Calculated properties

Compound  Case  Functional  Remark  Solution energy (taking up hexagonal Nd2O3 and giving off monoclinic ZrO2) [eV per Nd]  Magnitude of the change on doping in the vacuum-level step [eV]
free-standing ZrO2 slab (parent phase: monoclinic P21/c, orientation: (-111), cation layers: 6)  adsorbate-free, 2 Nd substituted for Zr and 1 O removed per 44 Å² cell, Nd at the film center  r²SCAN+rVV10  not checked against measurements  0.773  0.28